Computed values

## ZnHg$_{2}$SSe$_{2}$ [P3m1], at 3 GPa
HSE06 results
calculated energy band gap: 0.00 eV

## ScAuTe$_{2}$ [R$\bar{3}$m]
HSE06 results
remark: doubtful: it includes the strain energy of another functional's geometry
formation energy from the elements: -0.71 eV atom⁻¹

## MnZnGa$_{4}$O$_{8}$ [F$\bar{4}$3m], under biaxial strain of -1% in the (111) plane
r²SCAN results
remark: doubtful
direction-averaged hole mass m$_{h}$ (harmonic mean): 3.518 m₀

## Ru$_{4}$NiAl$_{5}$ [C2/m], -3% axial strain in the [010] direction
r²SCAN results
maximum first-shell Al–neighbour separation r$_{max}$: 3.041 Å
average transverse strain: 0.827 %

## Y$_{6}$In$_{3}$O$_{2}$ [I4/mmm], +2.4% (001) biaxial strain, out-of-plane dimension fixed
r2SCAN+D3(BJ)-ATM results
DOS within ~0.4 eV of E$_{F}$: 0.474 states/eV per atom
strain energy E$_{s}$: 13.89 meV atom⁻¹
half-trace of the in-plane stress tensor (compression negative): 3.619 GPa

## Sr$_{2}$MgH$_{6}$ [P$\bar{3}$m1]
mBEEF results
remark: doubtful
effective mass of electrons: 0.45 m₀

## Ru7Ni3 [C2/m]
GAM results
remark: doubtful: it includes the strain energy of another functional's geometry
formation energy from the elements: 0.20 eV atom⁻¹

## Cr3Ge [Pm-3n]
r²SCAN results
remark: doubtful: two programs disagree under PBEsol
extinction coefficient k at 589 nm: 4.944

## InGa$_{3}$BAs$_{5}$ [R3m]
GGA-PBEsol results
DOS within ~0.2 eV of E$_{F}$: 0.035 states/eV per atom

## Co$_{2}$NbGe$_{2}$ [I4/mmm]
GGA-PBEsol results
c$_{33}$: 323.6 GPa
c$_{44}$: 67.43 GPa
ν$_{VRH}$: 0.323
longitudinal sound velocity v$_{l}$ (polycrystalline): 5.891 km s⁻¹
aggregate shear-wave velocity V$_{S}$: 3.012 km s⁻¹
Debye temperature (elastic): 421.5 K

## NaScSe$_{2}$ [P3m1]
HSEsol results
average volume per atom: 24.8 Å3/atom

## Ru6Cu2IrCo6 [Cm]
r²SCAN results
remark: not the ground state
minimum distance from Co to its nearest neighbors: 2.547 Å
maximum first-shell Co–neighbour separation r$_{max}$: 2.637 Å